{"compound": "rhombohedral Al7As5Sb2", "space_group": "R3m", "system": "at 6 GPa", "method": "DFT-PBEsol", "remark": "doubtful: the gap is so narrow that the bands may be crossed or inverted", "calculated smallest direct gap [eV]": 0.794}
{"compound": "CdSc2Se4", "space_group": "P-42m", "system": "on the lattice of CdGa2Se4", "method": "DFT (LDA)", "calculated smallest direct gap [eV]": 1.594}
{"compound": "tetragonal KAg2VO4", "space_group": "I-42m", "method": "DFT-PBEsol", "calculated smallest direct gap [eV]": 1.132}
{"compound": "monoclinic Hg3PClI2", "space_group": "Pm", "method": "DFT-HSE06", "calculated smallest direct gap [eV]": 1.676, "hole mass (harmonic mean over directions) [m_e]": 0.281}
{"compound": "wurtzite cadmium selenide", "method": "HSE06@PBE", "calculated smallest direct gap [eV]": 1.388, "expt.": "band gap 1.7 eV (hexagonal)"}
{"compound": "ThNBr", "space_group": "P4/nmm", "method": "DD-PBE0", "calculated smallest direct gap [eV]": 3.815}
{"compound": "Ca2MgTeO6", "space_group": "C2/m", "method": "DFT (LDA)", "calculated smallest direct gap [eV]": 3.342}
{"compound": "tetragonal Al3BN2P2", "space_group": "P-4m2", "method": "HISS", "calculated smallest direct gap [eV]": 1.534, "shear modulus (Hill average) [GPa]": 110.7, "Young's modulus (Hill average) [GPa]": 272.0, "elastic constant C11 [GPa]": 340.2, "elastic constant C12 [GPa]": 44.78, "elastic constant C13 [GPa]": 123.5}